When P42/nmc tetragonal Hf0.5Zr0.5O2, Gd on 6.25% of cation sites, compensating O vacancies on 1.56% of O sites (clamped to the polar phase's (111) plane at -1% biaxial strain, in its own lowest orientation, one quasi-random Hf15Zr15Gd2O63 cell) is calculated with HSE06 on r²SCAN+rVV10 geometries (remark: not checked against measurements; the tetragonal cell is distorted, and is tetragonal only on average; 4f levels left out), the calculated bandgap energy (counting any defect levels) is 5.7 eV. We ran r²SCAN+rVV10 on a WSSe monolayer stacked on a MoSe2 monolayer in the AbA BaB configuration with its S-W-Se planes running upward (sites lettered from the bottom, anions in capitals, strained to a common lattice) (remark: not checked against measurements) and found that its calculated bandgap energy is 1.1 eV. We ran DD-PBE0 on r²SCAN+rVV10 geometries on a rutile TiO2/SiO2 (110) superlattice (1 and 1 cation planes in turn, stress-free, space group Pmm2) (remark: not checked against measurements) and found that its calculated bandgap energy is 3.1 eV. When wurtzite AlN with 4.17% Mg and 4.17% Sn on the cation sublattice (stress-free, one quasi-random Al44Mg2Sn2N48 cell) is calculated with DFT-HSE06 (remark: this method missed its lab check), the calculated bandgap energy (counting any defect levels) is 4.7 eV. When a rutile TiO2 supercell (8 formula units) containing 1 oxygen vacancy and 2 La substituting for Ti (lowest arrangement found, (101) film clamped to the lattice of MoO2, space group P1) is calculated with HSE06 on r²SCAN+rVV10 geometries (remark: not checked against measurements; the rutile cell is probably only metastable; the rutile cell is partly reconstructed; for one orientation of the dopants), the calculated bandgap energy is 4.5 eV. When the 180° DW on (10-10) in wurtzite-type AlP (the zigzag inversion boundary IDB*, at -3% biaxial strain across the polar axis) is calculated with r²SCAN+rVV10 (remark: not checked against measurements; small changes of the gap are unreliable), the calculated bandgap energy (of a single domain, on the supercell's k-mesh) is 2.2 eV, the calculated bandgap energy (with the walls, on the supercell's k-mesh) is 2.2 eV, the VBM energy measured from the VBM of a single domain is -0.02 eV and the conduction band offset relative to a single domain is -0.01 eV. When the (110) 180° domain wall in tetragonal PbTiO3 (at -2% biaxial strain across the polar axis) is calculated with r²SCAN+rVV10 (remark: not checked against measurements), the calculated bandgap energy (of a single domain, on the supercell's k-mesh) is 2.1 eV, the calculated bandgap energy (with the walls, on the supercell's k-mesh) is 2.1 eV, the VBM energy measured from the VBM of a single domain is -0.04 eV and the conduction band offset relative to a single domain is -0.02 eV. When a rutile TiO2 supercell (8 formula units) containing 1 oxygen vacancy and 1 Be substituting for Ti (lowest arrangement found, stress-free, space group P1) is calculated with DD-PBE0 on r²SCAN+rVV10 geometries (remark: not checked against measurements), the calculated bandgap energy is 3.9 eV.